Computed values

At the PET-MAD-S 1.6 (machine-learned potential) level, SnPb₂ZnSeTe₃ in Pm, no. 6 shows a volume of 32.8 Å³/atom.
According to r²SCAN, Ga₂Se₅ in I4/m, no. 87 has an electron effective mass of 0.25 m_e.
According to LDA, MnZnSn in P4/nmm, no. 129 (on the lattice of MnZnGe) has a magnetic moment of 0.68 μB/atom.
According to PET-MAD-S 1.6 (machine-learned potential), ZrNbCGa in P3̄m1, no. 164 has a volume of 15.7 Å³/atom.
According to GGA-PBEsol, CaMg₂AsBi in P3m1, no. 156 has an elastic constant C13 of 24.66 GPa, an elastic constant C33 of 73.23 GPa, an elastic constant C44 of 33.39 GPa, a Poisson's ratio (Hill average) of 0.233, a longitudinal speed of sound in a polycrystal of 4.193 km/s and a transverse speed of sound in a polycrystal of 2.475 km/s.
According to HSE, KScS2 in P-3m1 has a calculated smallest direct gap of 3.377 eV.
At the r²SCAN level, Ca2ZrTiO6 in C2/m shows a volume of 12.1 Å³/atom.
According to BEEF-vdW, Mg₃CdO₄ in Cmmm, no. 65 has an electron effective mass of 0.28 m_e.
According to GGA-PBEsol, CuAg in Fd3̄m, no. 227 (on the lattice of PdAg) has a resistivity at 300 K of 4.7 μΩ cm.
According to GGA-PBEsol, TaV3Rh4 in I4/mmm has a formation energy of -0.39 eV/atom.
At the r²SCAN level, MoTlOCl₄ in C2, no. 5 (+0.75% biaxial strain in the (100) plane) shows a magnetic moment of 0.14 μB/atom.
At the GGA-PBEsol level, BaZrSi₂O₇ in C2, no. 5 shows an elastic Debye temperature of 504.1 K.
At the LDA level, PtIrCu2 in Fm-3m shows a density of states within about 0.2 eV of the Fermi level of 1.694 states/eV per atom and a mean Fermi velocity of 2.425 10⁵ m/s.
According to GGA-PBEsol, In2Al3P2Sb3 in R3m has a bulk modulus of 57 GPa.
At the HSE level, Co₄P₄SeS₃ in R3, no. 146 shows a calculated band gap of 1.95 eV.
At the r²SCAN level, SrCa₃Te₄ in Cmmm, no. 65 shows a formation energy of -1.95 eV/atom.